PBEsol gives a sheet of GeSb2Te4 (remark: doubtful) an ionization potential (IP) of 4.55 eV.
optB88-vdW predicts that a two-dimensional structure of HfSSe has an ionization potential (IP) of 6.05 eV.
HSE06 predicts that a sheet of CuI has an ionization potential (IP) of 5.71 eV.
PBEsol gives a two-dimensional structure of W₂MoTe₆ an ionization potential (IP) of 4.83 eV.